Simulation summary

Calculations on a Ga atom (bonded to 1 O at 1.83 Å and 3 N at 1.99 to 2.01 Å; 0.5 Å into the Al0.25Ga0.75N from the interface at the metal face (0001) of Al0.25Ga0.75N) in a stack of Al₀.₂₅Ga₀.₇₅N/SiO₂ heterostructure formed on the polar surfaces of Al₀.₂₅Ga₀.₇₅N with PBEsol ΔSCF on HSE06 geometries (remark: atoms' shifts narrowly missed their lab check; one small model of the interface) yield a Ga 2p chemical shift from the average binding energy in the bulk-like region of the Al₀.₂₅Ga₀.₇₅N of 0.21 eV, a Ga 2p BE shift due to initial-state effects, relative to the average BE inside the Al₀.₂₅Ga₀.₇₅N of -0.16 eV and a final-state contribution to the Ga 2p core-level shift relative to the mean line inside the Al₀.₂₅Ga₀.₇₅N of 0.37 eV.